Simulation summary

compound & symmetry & theory & surface formation energy [J/m²] \\
\hline
Rh4SnBi4Sb3(001) & No. 1 & r2SCAN+rVV10 & 1.1 \\